DFT results

| Formula | Symmetry | Functional | Bulk elastic modulus [GPa] | measured |
|---|---|---|---|---|
| Ti | Fd-3m | SevenNet-l3i5 (machine-learned potential) | 75 | Ti (P63/mmc): bulk modulus = 105.1 GPa (isothermal) |